TPSS predicts that Ca₂TiGeN₄ [I4̄, No. 82] (remark: doubtful: it includes the strain energy of another functional's geometry) has a mixing energy relative to CaGeN₂ and CaTiN₂ in the I4̄2d structure of 33.12 meV atom⁻¹.